| crystal | symmetry | case | method | remark | result | measured |
|---|---|---|---|---|---|---|
| chalcopyrite copper gallium telluride | - | - | HSE | - | calculated minimum vertical gap between the valence and conduction bands 1.40 eV | band gap 1.24 eV (chalcopyrite) |
| Al₈Ag₄Ca | I4/mmm, no. 139 | - | r²SCAN | - | cell volume per atom 17.6 Å³ per atom | - |
| Y₂CTe | P6₃/mmc, no. 194 | - | r²SCAN | - | B_0 92 GPa | - |
| AgPd₂Ba₆ | P-31m, no. 162 | - | r²SCAN | - | r2SCAN electron-phonon resistivity at 300 K in the lowest-resistivity direction 43.94 μΩ-cm; resistivity ratio of the least conductive to the most conductive direction at the r2SCAN level 1.10; r2SCAN electron-phonon resistivity at 77 K in the Ziman approximation 11.08 μΩ-cm; temperature coefficient of resistivity (TCR) due to electron-phonon scattering at 300 K, calculated with r2SCAN 0.337 % per K; r2SCAN Drude scattering time τ at 300 K 21.7 fs; Drude plasma frequency calculated with r2SCAN 2.19 eV | - |
| Ti6Sn2O | I4/mmm | (100) surface | r²SCAN | - | surface formation energy 1.62 J/m² | - |
| LaZnPO | P4/nmm | - | r2SCAN+rVV10 | - | LTC in the direction of easiest heat flow at 300 K from the phonon Boltzmann equation at the r2SCAN level 11.01 W/(m K) | - |
| PdMnSO₆ | P-31c, no. 163 | - | r2SCAN+U | - | calculated VBM–CBM gap 1.63 eV | - |
| Cu₂Th₃Ge₄ | C2/m, no. 12 | - | Ziman's formula (on r2SCAN's electron-phonon coupling, with PBEsol's spin-orbit correction) | - | temperature coefficient of the phonon-limited resistivity at 300 K (r2SCAN, with any spin-orbit correction) 0.350 % per K | - |
| BeCu₄Lu | R3m, no. 160 | - | r²SCAN | - | formation energy per atom -0.20 eV per atom | - |
| HfSc₃Si₈ | Pmm2, no. 25 | (103)-oriented surface | r²SCAN | - | surface formation energy 1.45 J/m² | - |
| Sb₄As₂Se₃ | P-3m1, no. 164 | - | r2SCAN+rVV10 | - | magnetization M 0.00 μB/atom | - |
| Ca₂Ge₃O₈ | C2/m, no. 12 | temperature: 300 | r²SCAN | - | c-axis phonon thermal conductivity κ_ph at T = 300 K (Boltzmann transport equation, r²SCAN meta-GGA) 9.80 W/(m K) | - |
| Nb₂Te₄O₁₃ | Pc, no. 7 | - | at 0 K, r2SCAN | - | largest linear electro-optic coefficient at constant strain 19.14 pm/V; maximum ratio of clamped n³r to the dielectric constant in the field direction 12.20 pm/V; constant-strain EO figure of merit n³r in the most favorable direction 197.8 pm/V | - |
| ZrCu₂Sr₂S₅ | C2/m, no. 12 | - | r²SCAN | - | r2SCAN electron-phonon coupling constant λ at a doping of 0.1 holes per atom 0.26; logarithmic average frequency of the Eliashberg function α²F(ω) from r2SCAN with 0.1 doped holes per atom 14.2 meV; superconducting critical temperature T_c at a hole doping of 0.1 per atom (anisotropic theory, r2SCAN) 0.0 K; superconducting T_c at 0.1 holes/atom (r2SCAN) 0.0 K | - |
| beta-gallium(III) selenide | - | - | a fit to the RPA's screening (on r2SCAN's bands) | - | screening wave vector 1.20 Å⁻¹ | - |
| ZrSrN₂ | R-3m, no. 166 | - | TASK | - | calculated smallest vertical gap minus fundamental gap at the TASK level 0.52 eV | - |
| Ga₂Rh₂Ba | I4/mmm, no. 139 | - | r²SCAN | - | resistivity ρ at 300 K 36.5 μΩ-cm | - |
| HgCu₂SiTe₄ | I-42m, no. 121 | (001)-oriented surface | r2SCAN+rVV10 | - | ionization energy 4.78 eV | - |
| ScAuS₂ | P6₃/mmc, no. 194 | - | r2SCAN+rVV10 | - | cell volume per atom 22.4 Å³ per atom | - |
| zirconia (ZrO₂) | P4₂/nmc, no. 137 | - | r²SCAN | - | κ_ph,a (300 K, r2SCAN BTE) 6.08 W/(m K); lattice contribution to the thermal conductivity along b at 300 K (Boltzmann transport, r2SCAN meta-GGA) 6.08 W/(m K); c-axis phonon thermal conductivity κ_ph at T = 300 K (Boltzmann transport equation, r²SCAN meta-GGA) 4.41 W/(m K); r2SCAN BTE mean free path Λ_50 at 50% thermal conductivity accumulation at 300 K 3.0 nm; r2SCAN-BTE orientationally averaged lattice thermal conductivity at 300 K in the isotopically pure limit 5.55 W/(m K); four-phonon scattering fraction for heat-carrying modes at 300 K from the Boltzmann transport equation with r2SCAN 11.8 % | thermal conductivity 2.3 W/(m K) (TZP ceramic), thermal conductivity 2.5 W/(m K) (tetragonal, ceramic, 293 K, Y2O3-stabilised (Y-TZP)) |
| CoFe₃P₄O₁₆ | Pm, no. 6 | - | Boltzmann equation in r2SCAN+U | without scattering by spins | ratio of κ_ph along the most conductive direction to that along the least conductive (300 K, Boltzmann equation, r²SCAN+U) 1.02; lattice thermal conductivity along the least conductive direction at 300 K (BTE, r2SCAN+U) 6.77 W/(m K); mean phonon thermal conductivity κ_ph at 300 K calculated using r2SCAN with a Hubbard U correction 6.80 W/(m K) | - |
| chalcopyrite copper gallium sulfide | I-42d, no. 122 | - | strained cells' stresses (r2SCAN) | - | P-wave modulus M as provided to AMSET 139 GPa | - |
| SnHgAg₂Te₄ | I-42m, no. 121 | (001)-oriented surface | r2SCAN+rVV10 | - | ionization energy 5.14 eV | - |
| hexagonal perovskite rubidium magnesium hydride | P6₃/mmc, no. 194 | - | r²SCAN | - | electronic part of the relative permittivity at the r²SCAN level 3.29 | - |
| SnInSb | P3m1, no. 156 | - | r2SCAN, from the optical spectrum | - | plasma frequency of the Drude term 6.28 eV | - |
| VTiN | P4/nmm, no. 129 | - | r²SCAN | - | superconducting gap variation across the Fermi surface (r2SCAN, SOC-corrected where applicable) 414 %; intrinsic London penetration depth from r²SCAN, with any correction for spin-orbit coupling 47 nm; intrinsic coherence length ξ_0 (r²SCAN, SOC-corrected where applicable) 4861 nm; λ × mean-squared phonon energy from r2SCAN (SOC correction included, if any) 566 meV²; logarithmic moment ω_log of the Eliashberg spectral function at the r2SCAN level, after any spin-orbit correction 33.6 meV | - |
| indium (In) | I4/mmm, no. 139 | (100)-oriented surface | r²SCAN | - | surface formation energy 0.38 J/m² | In (I4/mmm): mean surface energy 0.674 J/m² (high temperature, near melting point) |
| AlZnON | Pmc2₁, no. 26 | - | derived from AMSET without the carriers' screening of phonons (r2SCAN's bands fitted to HSE06's, with spin-orbit coupling), and from the phonons' Boltzmann equation (r2SCAN) | - | ZT_max (p-type, T = 300 K, calculated κ_ph) 0.0061 | - |
| MoHoSr₂O₆ | P2₁/c, no. 14 | - | r²SCAN | - | D_calc 6.41 g/cc; decomposition energy (negative if stable) 3 meV atom⁻¹ | - |
| niobium indium carbide MAX phase | - | - | r²SCAN | - | r2SCAN electron-phonon resistivity at 300 K in the lowest-resistivity direction, including any SOC correction 20.02 μΩ-cm | - |
| Ba(O2)2 | C2/c | (021) surface | r2SCAN+rVV10 | - | surface formation energy 0.44 J/m² | - |
| ZrMg₂Sc₃ | P4/mmm, no. 123 | - | isotropic Eliashberg theory in r2SCAN | - | isotropic Eliashberg T_c (r2SCAN, SOC-corrected where applicable) 0.4 K | - |